First-principles data

near-interfacial O_i defect in an a-SiO<sub>2</sub>/a-InGaZnO<sub>4</sub> stack, defect 4.7 Å deep in amorphous InGaZnO<sub>4</sub> from interface 1, attached to 1 In, 1 O and 1 Zn when its charge is +2, to 1 Ga, 1 In and 1 Zn when it is -2 by DFT-HSE06 (remark: one site in one model; a metastable level; the glass itself may hold the carrier; not converged with the cell's size; this method missed its lab check) -> defect level (0/-1) above E<sub>V</sub> of a-InGaZnO<sub>4</sub> 2.57 eV, depth of the (0/-1) defect level below the conduction band edge of amorphous InGaZnO<sub>4</sub> 0.06 eV, defect level (0/-1) above E<sub>V</sub> of a-SiO<sub>2</sub> 2.93 eV, depth of the (0/-1) defect level below the conduction band edge of amorphous SiO<sub>2</sub> 4.54 eV